Within r2SCAN+rVV10, Bi23TcTe24Se24 (No. 8) is found to have a largest atom-resolved magnetic moment of 1.86 μB, a saturation magnetisation μ_0M_s of 0.01 T, an unsigned degree of spin polarisation at EF of 7 % and a ferromagnetic stabilization energy relative to the lowest competing magnetic order of 8 meV per magnetic atom.
LaZnC (C2/m) was studied in r2SCAN (remark: the magnetic order is undecided), where its largest atom-resolved magnetic moment equals 0.03 μB, its saturation magnetisation μ_0M_s equals 0.04 T and its unsigned degree of spin polarisation at EF equals 9 %.